RPBE on rescaled rev-vdW-DF2 geometries run on single phosphorus atom substituted into the molybdenum lattice 4.6 Å beneath the (100) face (remark: the same calculation in rev-vdW-DF2 missed its lab check on pure metals) finished: P-on-Mo defect formation energy E_f (chemical potentials: gas-phase PH3 − 3/2 H2 for P, elemental solid for Mo) = 0.66 eV
r2SCAN+rVV10 on rescaled rev-vdW-DF2 geometries run on one Ti atom filling a single Ir vacancy 0.6 Å beneath the Si-terminated (011) facet of IrSi, axes b < a < c (remark: the same calculation in rev-vdW-DF2 missed its lab check on pure metals) finished: substitution energy of Ti for Ir relative to bulk Ti and bulk Ir = 0.22 eV, segregation energy relative to the equivalent site 3.5 Å below the surface (negative if this site is favored) = 0.31 eV